{"compound": "Hg1 S4 Te2 Zn5", "space_group": "R3, No. 146", "system": "+4.5% shear strain between [11-20] and [0001]", "method": "GGA-PBEsol", "calculated band gap [eV]": 0.56}
{"compound": "Hg2 Mg4 Se1 Te5", "space_group": "P3m1, No. 156", "system": "-1.6% uniaxial strain along [11-20]", "method": "GW (G0W0@r²SCAN)", "calculated band gap [eV]": 0.75}
{"compound": "Cd1 Se2 Te2 Zn3", "space_group": "R3m, No. 160", "system": "+2.25% uniaxial strain along [11-20]", "method": "DSH", "calculated band gap [eV]": 1.14}
{"compound": "C1 Ca2 O4", "space_group": "Pnma, No. 62", "system": "on the lattice of Ca2SiO4", "method": "r²SCAN+D3(BJ)", "calculated band gap [eV]": 3.77}